Calculated properties

We ran PBEsol on a (110) slab of L21 ScCu₂In (4.5 Å slab) and found that its density of states within about 0.2 eV of the Fermi level is 0.645 states/eV per atom.